Computed values

When delafossite PdCoO₂ (space group No. 166) is calculated with vdW-DF2, the D(E) averaged from about 0.2 eV below to about 0.2 eV above EF is 0.262 states/eV per atom and the average Fermi velocity is 3.440 10⁵ m/s.
We ran DFT (PBEsol) on NbIrAgPt (space group Pmmm) (on the lattice of NbIrRhPt) and found that its D(E) averaged from about 0.2 eV below to about 0.2 eV above EF is 1.064 states/eV per atom, its average Fermi velocity is 2.947 10⁵ m/s, its orientationally averaged unscreened plasma frequency is 5.135 eV and its orientation-averaged ρλ product is 7.484 10⁻¹⁶ Ω m².
When tetragonal ordered Pd₂Ge₀.₅Si₀.₅ (space group No. 99) (on the lattice of Ni4GeSi) is calculated with r2SCAN meta-GGA, the D(E) averaged from about 0.2 eV below to about 0.2 eV above EF is 0.107 states/eV per atom, the orientationally averaged unscreened plasma frequency is 3.791 eV, the ħω_p,ab is 3.912 eV, the Drude plasma energy ħω_p along the c axis is 3.537 eV, the orientation-averaged ρλ product is 27.30 10⁻¹⁶ Ω m² and the bulk resistivity × MFP, basal plane is 24.48 10⁻¹⁶ Ω m².
We ran DFT-LDA on orthorhombic ZrNbN₂ (space group No. 51) and found that its D(E) averaged from about 0.2 eV below to about 0.2 eV above EF is 0.448 states/eV per atom.
When rhombohedral BaAl₂As₂ (space group No. 166) is calculated with DFT (PBEsol), the D(E) averaged from about 0.2 eV below to about 0.2 eV above EF is 0.100 states/eV per atom.
When orthorhombic Lu₂ZnSb (space group No. 38) is calculated with r2SCAN meta-GGA, the D(E) averaged from about 0.2 eV below to about 0.2 eV above EF is 0.540 states/eV per atom, the average Fermi velocity is 4.356 10⁵ m/s, the orientationally averaged unscreened plasma frequency is 3.556 eV and the orientation-averaged ρλ product is 18.69 10⁻¹⁶ Ω m².
When tetragonal TaRh (space group No. 123) is calculated with DFT (PBEsol), the D(E) averaged from about 0.2 eV below to about 0.2 eV above EF is 0.731 states/eV per atom, the average Fermi velocity is 6.361 10⁵ m/s, the G_Hill is 96.55 GPa, the Young's modulus E in the Hill approximation is 257.9 GPa, the second-order elastic constant C11 is 425.2 GPa and the second-order elastic constant C12 is 150.4 GPa.
We ran vdW-DF-cx on orthorhombic ZrCuPdAu (space group No. 47) and found that its D(E) averaged from about 0.2 eV below to about 0.2 eV above EF is 1.091 states/eV per atom and its average Fermi velocity is 2.913 10⁵ m/s.
We ran DFT (PBEsol) on tetragonal Gd₂BiO₂ (space group No. 139) (-0.5% uniaxial strain along [001]) and found that its D(E) averaged from about 0.2 eV below to about 0.2 eV above EF is 0.139 states/eV per atom, its spin polarisation in the vicinity of the Fermi level is -10.12 %, its maximum site-projected spin moment is 6.830 μ_B, its ΔE vs. the undeformed cell is 0.148 meV per atom and its applied uniaxial stress (σ > 0 for tension) is -0.470 GPa.
When eta-Ti3N2 (space group R-3m) is calculated with HSE06 hybrid DFT, the D(E) averaged from about 0.2 eV below to about 0.2 eV above EF is 0.258 states/eV per atom.
We ran r2SCAN+SOC on rhombohedral CdHfAs₂ (space group No. 166) and found that its D(E) averaged from about 0.2 eV below to about 0.2 eV above EF is 0.195 states/eV per atom and its average Fermi velocity is 5.019 10⁵ m/s.
When Cu3Au-type VIr₃ (at 3 GPa) is calculated with r2SCAN meta-GGA, the D(E) averaged from about 0.2 eV below to about 0.2 eV above EF is 0.476 states/eV per atom and the average Fermi velocity is 5.262 10⁵ m/s.